First-principles data

crystal, symmetry, system, method, remark, result
W2Mo8Cr, C2/m, "(100) surface plane, 22.9 Å thick", LDA, -, mean density of states in a window of roughly ±0.2 eV centred on E_F 0.728 states/eV per atom
TaVSi, Pnma, -, HSE06, -, theoretical bandgap 0.00 eV
Mo3Ni, Pm-3n, "neutral Ni vacancy, supercell of 32 atoms", r²SCAN, -, mean radial displacement of the defect's first coordination shell (positive outward) -0.018 Å; maximum host-atom displacement 0.018 Å
In4Ga2Te3Se3, P3m1, "neutral Ga-on-Se antisite (site 2 of 3), 36-atom cell", rVV10, "doubtful: the moment doesn't fit the electron count, so bands are partly filled on this k-mesh", net spin magnetic moment per cell 0.750 Bohr magnetons; maximum spin magnetic moment on a single atom 0.128 Bohr magnetons
Zn4S2SeTe, Pmm2, "neutral S vacancy, 32-atom cell, from the pure elements", PET-OMat-S (machine-learned potential), -, formation enthalpy 3.44 eV
La2ZnO2, I4/mmm, "neutral interstitial La, supercell of 25 atoms", r²SCAN, -, mean density of states in a window of roughly ±0.4 eV centred on E_F 0.486 states/eV per atom
D03 Ta3W, Fm-3m, "(110) surface plane, 6.9 Å thick", r²SCAN, -, mean density of states in a window of roughly ±0.2 eV centred on E_F 1.108 states/eV per atom
HfGeO4 (hafnium germanate), I41/amd, "Ga atom occupying a Ge lattice site, on 1 of 8 sublattice sites", TASK, -, theoretical largest gap near E_F 6.039 eV; theoretical E_gap (HOMO-LUMO) 0.000 eV
HfRhAs, -, "(10-10)-oriented slab, about 11 Å thick, orientation given in the ordered crystal's axes, with chromium in place of the outermost hafnium", PBEsol, -, work function φ 4.39 eV
Hg3ZnSe2Te2, R3m, "(11-20) surface plane, 4.4 Å thick", AM05, doubtful: it includes the strain energy of another functional's geometry, γ_surf 0.14 J/m^2
Mg3PdAl, Pmmn, -, PET-MAD-S 1.6 (machine-learned potential), -, compression modulus 64 GPa
KTlO2, R-3m, "(11-20) surface, 6.9 Å film", LAK, doubtful: it includes the strain energy of another functional's geometry, γ_surf 0.67 J/m^2